Task: estimate the r2SCAN+rVV10 result for C24H34CoN2O10 [P-1, No. 2].
Answer: other spins edge below the valence band top 0.29 eV and other spins edge above the conduction band bottom 0.74 eV

Task: estimate the r2SCAN+U result for Pb2CoWO6 [C2/m, No. 12].
Answer: bulk over shear modulus 3.38, longitudinal sound speed 4.61 km/s, transverse sound speed 2.13 km/s, mean sound speed 2.40 km/s, Debye temperature 305 K and minimum lattice thermal conductivity 0.90 W/(m K)

Task: estimate the r2SCAN meta-GGA result for FePd3Pt4 [C2/m].
Answer: resistivity times mean free path along worst axis 16.0 ×10⁻¹⁶ Ω m² and spin polarisation of current 11 %

Task: estimate the r2SCAN+rVV10 shifted to the HSE06 gap result for C9H16B9CoP2 [P-1, No. 2].
Answer: refractive index at 589 nm (at 20° from c) 2.01, refractive index at 589 nm (at 17° from a) 2.03 and refractive index at 589 nm (at 33° from b) 2.25

Q: What does r2SCAN with spin–orbit coupling give for Tl2SeBr4Cl2 [I4/mmm, No. 139]?
A: The valence spin splitting is 0.00 meV, the valence spin splitting coefficient α is 0.00 eV Å, the conduction spin splitting is 0.00 meV and the conduction spin splitting coefficient α is 0.00 eV Å.

Q: What does HSE06 hybrid DFT give for NaAgPuBr6 [P-31c]?
A: The computed least direct gap is 1.61 eV.

Q: What does r2SCAN+rVV10 give for C28H24N2O4S2 [P-1]?
A: The electron mass (along b) is 1.7 m_e and the electron mass (at 8° from [10−1]) is 15 m_e.

Q: What does r2SCAN+rVV10 give for BiScS2 [P1]?
A: The volume is 25.1 Å³/atom.